First-principles data

## Pb9O4Br10(001) surface (P4/n, tetragonal), outermost layer Br (out of 5 Br), subsurface half a layer of Br, 4 Br (out of 5 Br) and 4 Pb
r²SCAN+rVV10 results
perpendicular relaxation of the outermost bromine atoms away from the slab's central plane: 0.53 angstrom

## InNi2Tb2(110) surface (Cmmm, orthorhombic), outermost layer half a layer of In, subsurface Ni
r2SCAN meta-GGA results
perpendicular relaxation of the outermost indium atoms away from the slab's central plane: -0.08 angstrom

## Fe2NdSi2(103) surface (I4/mmm, tetragonal), outermost layer Fe, subsurface Si
r2SCAN meta-GGA results
perpendicular relaxation of the outermost iron atoms away from the slab's central plane: -0.39 angstrom

## BiNbO4 (bismuth niobate) (C2/c, monoclinic), (111) surface, outermost layer O, subsurface O and BiO2
r2SCAN meta-GGA results
perpendicular relaxation of the outermost oxygen atoms away from the slab's central plane: 0.14 angstrom

## NaCl-type dysprosium antimonide(111) surface, outermost layer half a layer of Dy, subsurface Sb
r²SCAN+rVV10 results
perpendicular relaxation of the outermost dysprosium atoms away from the slab's central plane: -0.52 angstrom

## 3R-calcium digermanide(10-11) surface (R-3m, rhombohedral), outermost layer Ge, subsurface Ca
r2SCAN meta-GGA results
perpendicular relaxation of the outermost germanium atoms away from the slab's central plane: -0.12 angstrom

## HgGeSe(201) surface (C2/m, monoclinic), outermost layer Hg, subsurface Ge
r²SCAN+rVV10 results
perpendicular relaxation of the outermost mercury atoms away from the slab's central plane: 0.24 angstrom

## B1 calcium sulfide(210) surface, outermost layer CaS, subsurface CaS
r2SCAN meta-GGA results
perpendicular relaxation of the outermost calcium atoms away from the slab's central plane: -0.14 angstrom
perpendicular relaxation of the outermost sulfur atoms away from the slab's central plane: 0.02 angstrom

## GaO (gallium monoxide) (P4_12_12, tetragonal), (100) surface, outermost layer GaO, subsurface Ga
r2SCAN meta-GGA results
perpendicular relaxation of the outermost oxygen atoms away from the slab's central plane: -0.31 angstrom
perpendicular relaxation of the outermost gallium atoms away from the slab's central plane: -0.93 angstrom

## InNi2Nd2(110) surface (P4/mbm, tetragonal), outermost layer half a layer of In, subsurface Nd
r2SCAN meta-GGA results
perpendicular relaxation of the outermost indium atoms away from the slab's central plane: -0.18 angstrom

## ZnCu2SiSe2S2(010) surface (Fmm2, orthorhombic), outermost layer half a layer of Cu, subsurface Se
r2SCAN meta-GGA results
perpendicular relaxation of the outermost copper atoms away from the slab's central plane: -0.70 angstrom

## AlInMnSe4(001) surface (I-4, tetragonal), outermost layer half a layer of Al, subsurface 2 Se
r²SCAN+rVV10 results
perpendicular relaxation of the outermost aluminum atoms away from the slab's central plane: -2.71 angstrom

## Chevrel-phase Mo6YSe8(11-20) surface, outermost layer half a layer of Se, subsurface half a layer of Se and Mo
r2SCAN meta-GGA results
perpendicular relaxation of the outermost selenium atoms away from the slab's central plane: 0.05 angstrom

## Ba2F5(010) surface (Ibam, orthorhombic), outermost layer half a layer of F, subsurface F and Ba
r2SCAN meta-GGA results
perpendicular relaxation of the outermost fluorine atoms away from the slab's central plane: -0.08 angstrom

## SrGa2S4 (strontium thiogallate) (Cccm, orthorhombic), (023) surface, outermost layer half a layer of Ga2S2, subsurface S
r2SCAN meta-GGA results
perpendicular relaxation of the outermost gallium atoms away from the slab's central plane: -1.12 angstrom
perpendicular relaxation of the outermost sulfur atoms away from the slab's central plane: 0.05 angstrom

## Sc7Pd2Se2 (Imm2), (100) surface, ending in Sc7Pd2Se2 over Sc7Pd2Se2
r2SCAN meta-GGA results
perpendicular relaxation of the outermost palladium atoms away from the slab's central plane: -0.13 angstrom

## GaCuTeS(010) surface (Cc, monoclinic), outermost layer Ga, subsurface TeS
r2SCAN meta-GGA results
perpendicular relaxation of the outermost gallium atoms away from the slab's central plane: -0.61 angstrom

## MoO3 (Pna21), (110) surface, ending in half a plane of O over half a plane of O and Mo2O3
r2SCAN meta-GGA results
perpendicular relaxation of the outermost oxygen atoms away from the slab's central plane: 0.18 angstrom

## Ba4Y2Fe2O11 (Pmc21), (110) surface, ending in O over 2 O
r²SCAN+U results
perpendicular relaxation of the outermost oxygen atoms away from the slab's central plane: -0.10 angstrom

## CoSi2 (cobalt disilicide) (Cmce, orthorhombic), (201) surface, outermost layer Si, subsurface Co2Si2
r2SCAN meta-GGA results
perpendicular relaxation of the outermost silicon atoms away from the slab's central plane: -0.17 angstrom

## Sn2Mg4Ba(100) surface (P4_2/mnm, tetragonal), outermost layer half a layer of Ba, subsurface Mg
r2SCAN meta-GGA results
perpendicular relaxation of the outermost barium atoms away from the slab's central plane: -0.16 angstrom

## YPt3P (P4mm), (100) surface, ending in half a plane of YPt over Pt2P
r2SCAN meta-GGA results
perpendicular relaxation of the outermost yttrium atoms away from the slab's central plane: -0.23 angstrom
perpendicular relaxation of the outermost platinum atoms away from the slab's central plane: -0.03 angstrom

## IrSb (P63/mmc), (10-11) surface, ending in half a plane of Ir over Sb
r2SCAN meta-GGA results
perpendicular relaxation of the outermost iridium atoms away from the slab's central plane: -2.40 angstrom

## L12 Rh3Zr(111) surface (Pm-3m, cubic), outermost layer Rh3Zr, subsurface Rh3Zr
r2SCAN meta-GGA results
perpendicular relaxation of the outermost zirconium atoms away from the slab's central plane: -0.11 angstrom
perpendicular relaxation of the outermost rhodium atoms away from the slab's central plane: -0.06 angstrom